Computed values

the gas-phase dissociative electron attachment e⁻ + C2H3F → C2H3 + F⁻, parent molecule: fluoroethylene; PBE0-D3(BJ)//ωB97X-D3(BJ) (remark: not checked against measurements); thermochemical threshold energy at 0 K 2.02 eV
WPt2 (Immm), axes a < b < c; RPBE; lattice constant a 2.808 Å; lattice constant b 3.994 Å; lattice constant c 8.396 Å
cubic yttrium(III) oxide, Ag interstitial defect; DD-RSH-CAM (remark: a lower state may be missing; the carriers may be the host's own; this method missed its lab check on levels); emission width at 300 K (electron capture at charge +2) 0.74 eV
amorphous HfO2 with 6.7 OH per nm², reaction Hf(NEtMe)4 → HfC12H32N4(H)* (in which the surface's O-H bond parts, with what it took from the surface in brackets; Hf(NEtMe)4 = tetrakis(ethylmethylamido)hafnium) at a full inhibitor layer of trimethoxy(propyl)silane (bound by Si(nPr)(OMe)3 + H* → SiC5H13O2* + CH4O; 2.5 per nm²), less one molecule per cell,, 1.19 nm² cell; optB88-vdW//r2SCAN+rVV10 (remark: not checked against measurements; crowded by its periodic images; one patch of a glass that a learned potential made); activation barrier (from the adsorbed state) 0.49 eV
IrAl (Pm-3m), randomly placed interstitial O atoms, 2.8 per 100 lattice sites; GGA-PBEsol; root-mean-square displacement of the atoms from their lattice sites 0.13 Å; largest principal strain against the perfect crystal at equal volume (in any cell, uncertain by up to 2 points) 1.9 %; mean number of Al neighbors of an interstitial 2.1; mean number of Ir neighbors of an interstitial 2
aqueous [Ga(HP2O7)(OH)(H2O)3]⁻, octahedral, singlet, ligand bound by 2 phosphoryl O, protonated at phosphoryl O; ligand, in any protonation state: pyrophosphate; ωB97M-V/SMD//B3LYP-D4 with no outer waters; HOMO energy -10.064 eV; LUMO energy (may be a diffuse state) 0.481 eV; continuum solvation energy -541.1 kJ/mol; dipole moment (about the center of mass) 31.61 D
β-Si3N4(0001) with mixed OH/NH termination (6.0 and 6.0 groups per nm², respectively), reaction RuCpEt(CO)2 → Ru(C5H5)Et(CO)* + CO (RuCpEt(CO)2 = dicarbonyl(cyclopentadienyl)(ethyl)ruthenium), 10 Pa gas pressure, 1.50 nm² cell; transition-state theory on HSE06-D3(BJ)//r2SCAN+rVV10 (remark: r2SCAN+rVV10 missed its lab check on sticking probabilities; the slab has a lower form; with estimated vibrations); log10 of the rate constant of the reaction from the adsorbed state in s⁻¹ (250 °C) -7.8
two-atom system of uncharged Ag and I in free space, lowest state found, referenced to the free atoms; scalar-relativistic MP2 (remark: not checked against measurements; less sure, as one determinant describes the pair poorly); interaction energy (0.9 Å apart) 447.2 eV
cubic Al2 Sc1 (#227), vacancy on the Sc sublattice; r²SCAN; relaxation volume (192-site supercell) -1.2 Å³; distance from the vacant site to the nearest Sc atom 3.16 Å
monoclinic (P21/c) HfO2 with Si on 18.8% of the cation sites, stress-free, one quasi-random Hf26Si6O64 cell; r2SCAN+rVV10 (remark: the monoclinic phase is strongly distorted); monoclinic angle 98.2 degrees; volume per cation site 33.00 Å³
gaseous GeCl2(NEtMe), name: dichloro(ethylmethylamido)germanium; ωB97M-V//ωB97X-D3(BJ) (remark: not checked against measurements); vertical electron affinity 2.15 eV; adiabatic electron affinity 3.08 eV; anion vertical detachment energy 3.84 eV
atomic Ir adsorbed on Ir(111) precovered with 5.8 CO per nm², periodic surface cell of 1.03 square nanometres; r2SCAN+rVV10//rev-vdW-DF2 (remark: the same calculation in rev-vdW-DF2 missed its lab check on clean surfaces); formation energy (against Ir(s)) 2.17 eV; change in adsorption energy from the clean surface (positive if weaker) 0.23 eV